Relaxed structures from a DFT study of the reaction MoO2Br2* → MoO2Br* + Br* on Si-terminated Mo3Si(110) precovered with 3.7 N(CH3)2 per nm²

They can include metastable forms and reference structures, such as a clean host or a free molecule. Learned potentials proposed many of the starting structures, and made any amorphous part.

A slab (C10H30Mo48N5Si24), relaxed in rev-vdW-DF2 with the first 32 atoms held:
117
Lattice="11.9807 0 0 -3.9936 11.2955 0 0 0 22.5" pbc="T T F"
Si 5.99 0 6
Si 9.984 1.412 6
Si 1.997 2.824 6
Si 5.99 4.236 6
Si -1.997 5.648 6
Si 1.997 7.06 6
Si 5.99 8.472 6
Si -1.997 9.884 6
Mo 0.499 0.706 6.865
Mo 3.494 0.706 6.865
Mo -0.499 3.53 6.865
Mo 8.486 3.53 6.865
Mo 4.493 6.354 6.865
Mo 7.488 6.354 6.865
Mo 0.499 9.178 6.865
Mo 3.494 9.178 6.865
Mo 7.987 0.706 7.729
Mo 5.99 2.118 7.729
Mo 3.994 3.53 7.729
Mo 1.997 4.942 7.729
Mo 0 6.354 7.729
Mo -1.997 7.766 7.729
Mo 7.987 9.178 7.729
Mo 5.99 10.589 7.729
Mo 1.498 2.118 8.594
Mo 10.483 2.118 8.594
Mo 6.489 4.942 8.594
Mo 9.485 4.942 8.594
Mo 2.496 7.766 8.594
Mo 5.491 7.766 8.594
Mo -1.498 10.589 8.594
Mo 1.498 10.589 8.594
Si 0.012 0.014 9.437
Si 3.985 1.4 9.415
Si 7.99 2.84 9.42
Si 4.015 5.655 9.425
Si 0.006 8.482 9.43
Si 3.998 9.883 9.445
Si -0.004 4.233 9.453
Si 7.983 7.063 9.474
Mo 9.441 0.639 10.333
Mo 6.53 0.787 10.289
Mo 2.552 3.595 10.295
Mo 1.454 6.286 10.321
Mo -1.474 6.428 10.324
Mo -2.541 9.125 10.34
Mo 6.561 9.234 10.309
Mo 5.411 3.426 10.351
Mo 7.98 4.918 11.144
Mo 2.01 9.179 11.132
Mo 2.026 0.73 11.153
Mo -0.007 2.116 11.152
Mo 9.992 3.521 11.164
Mo 5.986 6.349 11.181
Mo 3.989 7.777 11.154
Mo 0.013 10.627 11.153
Mo 7.586 2.156 12.007
Mo 3.488 5.047 12.01
Mo -0.426 7.874 11.98
Mo 7.563 10.656 12.046
Mo 0.461 4.925 12.07
Mo 4.473 10.538 12.065
Mo 8.448 7.698 12.153
Mo 4.436 2.049 12.256
Si 6.065 0.056 12.661
Si 2.009 2.909 12.679
Si 5.957 4.179 12.667
Si -1.956 5.678 12.745
Si 6.07 8.553 12.704
Si 9.993 1.374 12.829
Si 1.961 7.06 12.828
Si -1.985 9.863 12.834
N 5.299 3.282 14.171
H 7.438 5.311 14.241
N 9.171 6.51 14.164
H 3.667 4.645 14.43
H 3.236 9.097 14.403
H 7.107 2.179 14.477
H -0.737 3.356 14.468
N -1.765 10.337 14.527
N 10.063 1.623 14.58
N 2.095 7.342 14.572
H -1.047 7.593 14.623
H 0.194 9.588 14.688
H -3.698 11.156 14.699
C 8.097 5.857 14.924
H 1.614 1.031 14.98
C 4.363 4.034 15.031
H 0.946 5.646 15.047
H 4.903 11.216 14.981
H 4.038 0.028 15.059
C 6.277 2.618 15.057
C -1.936 7.19 15.132
C -2.688 11.266 15.136
C 10.779 2.704 15.222
C 2.914 8.376 15.169
C -0.465 10.336 15.156
C 9.45 0.706 15.519
C 1.558 6.414 15.547
H 7.502 6.621 15.454
H 5.795 1.795 15.612
H 3.747 3.34 15.629
H -2.47 8.031 15.602
H 3.824 7.954 15.646
H 4.918 4.707 15.711
H 8.514 5.151 15.668
H 6.698 3.34 15.779
H 10.098 3.321 15.845
H -0.403 2.321 15.888
H -1.604 6.477 15.91
H 2.35 8.925 15.95
H 2.365 5.901 16.109
H 10.209 0.213 16.16
H 8.742 1.234 16.19
H -0.554 10.107 16.237
H -2.763 11.086 16.226
H 0.925 6.941 16.288
